First-principles data

At the r2SCAN+rVV10 level, CuY$_{8}$As$_{3}$Te$_{4}$ [No. 166] shows a field gradient Vzz (Cu) of 0.09 ×10²¹ V/m², a field gradient's asymmetry (Cu) of 0.00, a quadrupole coupling size (Cu) of 0.503 MHz, a highest NQR line (Cu) of 0.252 MHz, a field gradient Vzz (As) of 0.56 ×10²¹ V/m² and a field gradient's asymmetry (As) of 1.
According to r²SCAN, BaZr$_{4}$As$_{6}$O$_{24}$ [No. 148] has a field gradient Vzz (Ba) of -23.2 ×10²¹ V/m², a field gradient's asymmetry (Ba) of 0.00, a quadrupole coupling size (Ba) of 132 MHz, a highest NQR line (Ba) of 66.1 MHz, a field gradient Vzz (As) of 1.72 ×10²¹ V/m² and a field gradient's asymmetry (As) of 0.53.
According to r²SCAN, Hf3Cu [Pm-3n] has a field gradient Vzz (Hf) of 31.0 ×10²¹ V/m², a field gradient's asymmetry (Hf) of 0.00, a quadrupole coupling size (Hf) of 2524 MHz, a highest NQR line (Hf) of 541 MHz and a field gradient Vzz (Cu) of 0.00 ×10²¹ V/m².
At the r²SCAN level, Al$_{3}$RhGd$_{2}$ [No. 194] shows a field gradient Vzz (Al) of -1.77 ×10²¹ V/m², a field gradient's asymmetry (Al) of 0.19, a quadrupole coupling size (Al) of 6.28 MHz and a highest NQR line (Al) of 1.87 MHz.
At the r²SCAN level, Zr2ZnGa3 [R-3m] shows a field gradient Vzz (Zr) of -1.45 ×10²¹ V/m², a field gradient's asymmetry (Zr) of 0.00, a quadrupole coupling size (Zr) of 6.18 MHz, a highest NQR line (Zr) of 1.86 MHz, a field gradient Vzz (Zn) of 2.70 ×10²¹ V/m² and a field gradient's asymmetry (Zn) of 0.00.
At the r2SCAN+U level, KCuFe(PO4)2 [No. 14] shows a field gradient Vzz (K) of 2.37 ×10²¹ V/m², a field gradient's asymmetry (K) of 0.99, a quadrupole coupling size (K) of 3.46 MHz, a highest NQR line (K) of 1.99 MHz, a field gradient Vzz (Cu) of -17.3 ×10²¹ V/m² and a field gradient's asymmetry (Cu) of 0.73.
According to r²SCAN, Sc$_{8}$P$_{3}$NS$_{4}$ [No. 166] has a field gradient Vzz (P) of -0.29 ×10²¹ V/m², a field gradient's asymmetry (P) of 0.83, a field gradient Vzz (N) of 0.40 ×10²¹ V/m², a field gradient's asymmetry (N) of 0.00, a quadrupole coupling size (N) of 0.196 MHz and a highest NQR line (N) of 0.147 MHz.
According to r²SCAN, RhScSi [No. 62] has a field gradient Vzz (Sc) of -1.48 ×10²¹ V/m², a field gradient's asymmetry (Sc) of 0.56, a quadrupole coupling size (Sc) of 7.88 MHz, a highest NQR line (Sc) of 1.63 MHz, a field gradient Vzz (Rh) of 4.62 ×10²¹ V/m² and a field gradient's asymmetry (Rh) of 0.87.
At the r²SCAN level, Pt$_{2}$PaLi$_{2}$ [No. 166] shows a field gradient Vzz (Li) of -0.03 ×10²¹ V/m².
At the r²SCAN level, Pt$_{2}$Mg$_{3}$Y [No. 26] shows a field gradient Vzz (Y) of 2.91 ×10²¹ V/m² and a field gradient's asymmetry (Y) of 0.45.
At the r²SCAN level, Ti2Ni4Cu3 [P-3m1] shows a field gradient Vzz (Ti) of 1.17 ×10²¹ V/m², a field gradient's asymmetry (Ti) of 0.00, a quadrupole coupling size (Ti) of 7.01 MHz and a highest NQR line (Ti) of 1.50 MHz.
According to r²SCAN, RhRuVGe [No. 119] has a field gradient Vzz (V) of 2.79 ×10²¹ V/m², a field gradient's asymmetry (V) of 0.00, a quadrupole coupling size (V) of 3.51 MHz, a highest NQR line (V) of 0.752 MHz, a field gradient Vzz (Ru) of 3.03 ×10²¹ V/m² and a field gradient's asymmetry (Ru) of 0.98.
At the r2SCAN+rVV10 level, ScK$_{3}$Te$_{3}$ [No. 12] shows a field gradient Vzz (Sc) of 2.74 ×10²¹ V/m², a field gradient's asymmetry (Sc) of 0.19, a quadrupole coupling size (Sc) of 14.6 MHz and a highest NQR line (Sc) of 3.11 MHz.
According to r²SCAN, Pd$_{2}$Rh$_{2}$Nb [No. 63] has a field gradient Vzz (Nb) of -1.52 ×10²¹ V/m², a field gradient's asymmetry (Nb) of 0.49, a quadrupole coupling size (Nb) of 11.8 MHz and a highest NQR line (Nb) of 1.93 MHz.
According to r²SCAN, AlCrW [No. 156] has a field gradient Vzz (W) of -13.4 ×10²¹ V/m², a field gradient's asymmetry (W) of 0.00, a field gradient Vzz (Cr) of 1.12 ×10²¹ V/m², a field gradient's asymmetry (Cr) of 0.00, a quadrupole coupling size (Cr) of 4.05 MHz and a highest NQR line (Cr) of 2.02 MHz.
According to r2SCAN+rVV10, C$_{7}$H$_{7}$NO$_{4}$ [No. 33] has a field gradient Vzz (N) of -2.23 ×10²¹ V/m², a field gradient's asymmetry (N) of 0.20, a quadrupole coupling size (N) of 1.10 MHz and a highest NQR line (N) of 0.880 MHz.
According to r²SCAN, ZnAu$_{3}$Pd$_{2}$ [No. 2] has a field gradient Vzz (Zn) of -1.73 ×10²¹ V/m², a field gradient's asymmetry (Zn) of 0.44, a quadrupole coupling size (Zn) of 5.09 MHz and a highest NQR line (Zn) of 1.47 MHz.
According to r2SCAN+U, NpIn$_{2}$RbI$_{6}$ [No. 146] has a field gradient Vzz (Rb) of 1.15 ×10²¹ V/m², a field gradient's asymmetry (Rb) of 0.00, a quadrupole coupling size (Rb) of 3.72 MHz and a highest NQR line (Rb) of 1.86 MHz.
At the r2SCAN+rVV10 level, RbK3ZnSb2 [P63/mmc] shows a field gradient Vzz (Rb) of 0.40 ×10²¹ V/m², a field gradient's asymmetry (Rb) of 0.01, a quadrupole coupling size (Rb) of 1.29 MHz, a highest NQR line (Rb) of 0.646 MHz, a field gradient Vzz (Zn) of -14.7 ×10²¹ V/m² and a field gradient's asymmetry (Zn) of 0.00.
According to r2SCAN+U, CrPtCuO$_{6}$ [No. 15] has a field gradient Vzz (Cu) of -14.9 ×10²¹ V/m², a field gradient's asymmetry (Cu) of 0.37, a quadrupole coupling size (Cu) of 79.2 MHz, a highest NQR line (Cu) of 40.5 MHz, a field gradient Vzz (Cr) of 3.41 ×10²¹ V/m² and a field gradient's asymmetry (Cr) of 0.36.
At the r²SCAN level, Co$_{8}$YLaB$_{2}$ [No. 191] shows a field gradient Vzz (B) of -0.44 ×10²¹ V/m², a field gradient's asymmetry (B) of 0.00, a quadrupole coupling size (B) of 0.435 MHz and a highest NQR line (B) of 0.218 MHz.
At the r²SCAN level, GaAg$_{3}$Ba$_{3}$ [No. 12] shows a field gradient Vzz (Ga) of 3.29 ×10²¹ V/m², a field gradient's asymmetry (Ga) of 0.18, a quadrupole coupling size (Ga) of 13.6 MHz and a highest NQR line (Ga) of 6.84 MHz.
According to r2SCAN+rVV10, C$_{12}$H$_{8}$Cl$_{2}$CuN$_{4}$ [No. 14] has a field gradient Vzz (Cu) of -11.2 ×10²¹ V/m², a field gradient's asymmetry (Cu) of 0.13, a quadrupole coupling size (Cu) of 59.3 MHz, a highest NQR line (Cu) of 29.8 MHz, a field gradient Vzz (Cl) of 11.4 ×10²¹ V/m² and a field gradient's asymmetry (Cl) of 0.40.
According to r²SCAN, W$_{2}$Nb [No. 164] has a field gradient Vzz (Nb) of 2.77 ×10²¹ V/m², a field gradient's asymmetry (Nb) of 0.00, a quadrupole coupling size (Nb) of 21.5 MHz, a highest NQR line (Nb) of 3.58 MHz, a field gradient Vzz (W) of -2.76 ×10²¹ V/m² and a field gradient's asymmetry (W) of 0.00.
According to r2SCAN+U, Ni$_{2}$K$_{3}$Cl$_{7}$ [No. 139] has a field gradient Vzz (Ni) of -1.65 ×10²¹ V/m², a field gradient's asymmetry (Ni) of 0.00, a quadrupole coupling size (Ni) of 6.46 MHz and a highest NQR line (Ni) of 3.23 MHz.
At the r²SCAN level, AmKO$_{3}$ [No. 221] shows a field gradient Vzz (K) of 0.00 ×10²¹ V/m², a field gradient Vzz (Am) of 0.00 ×10²¹ V/m², a field gradient Vzz (O) of 7.54 ×10²¹ V/m², a field gradient's asymmetry (O) of 0.00, a quadrupole coupling size (O) of 4.67 MHz and a highest NQR line (O) of 1.40 MHz.
At the r²SCAN level, Cs2CdV2O6Cl2 [Cm] shows a field gradient Vzz (Cs) of 4.58 ×10²¹ V/m², a field gradient's asymmetry (Cs) of 0.85, a quadrupole coupling size (Cs) of 0.380 MHz, a highest NQR line (Cs) of 0.075 MHz, a field gradient Vzz (Cd) of -10.9 ×10²¹ V/m² and a field gradient's asymmetry (Cd) of 0.35.
At the r2SCAN+U level, YbMnF5 [C2/c] shows a field gradient Vzz (Mn) of 4.02 ×10²¹ V/m², a field gradient's asymmetry (Mn) of 0.25, a quadrupole coupling size (Mn) of 32.1 MHz and a highest NQR line (Mn) of 9.51 MHz.
At the r²SCAN level, Zn$_{4}$ZrLa [No. 191] shows a field gradient Vzz (La) of -14.4 ×10²¹ V/m², a field gradient's asymmetry (La) of 0.00, a quadrupole coupling size (La) of 71.7 MHz, a highest NQR line (La) of 15.4 MHz, a field gradient Vzz (Zr) of -1.79 ×10²¹ V/m² and a field gradient's asymmetry (Zr) of 0.00.
According to r²SCAN, CuCr4GeS8 [F-43m] has a field gradient Vzz (Cu) of 0.00 ×10²¹ V/m², a field gradient Vzz (Cr) of -1.36 ×10²¹ V/m², a field gradient's asymmetry (Cr) of 0.00, a quadrupole coupling size (Cr) of 4.93 MHz, a highest NQR line (Cr) of 2.46 MHz and a field gradient Vzz (Ge) of 0.00 ×10²¹ V/m².
At the r²SCAN level, Na3Bi2NpS6 [C2/m] shows a field gradient Vzz (Bi) of -2.18 ×10²¹ V/m², a field gradient's asymmetry (Bi) of 0.04, a quadrupole coupling size (Bi) of 22.3 MHz and a highest NQR line (Bi) of 3.71 MHz.
According to r2SCAN+rVV10, C$_{4}$H$_{10}$Co$_{2}$Cs$_{2}$O$_{12}$P$_{4}$ [No. 14] has a field gradient Vzz (Cs) of 9.50 ×10²¹ V/m², a field gradient's asymmetry (Cs) of 0.42, a quadrupole coupling size (Cs) of 0.788 MHz, a highest NQR line (Cs) of 0.166 MHz, a field gradient Vzz (Co) of -1.01 ×10²¹ V/m² and a field gradient's asymmetry (Co) of 0.19.